Computed values

RbGdO2 [R-3m], (11-20)-oriented surface, 5.3 Å thick film by HSE06 -> EA 1.21 eV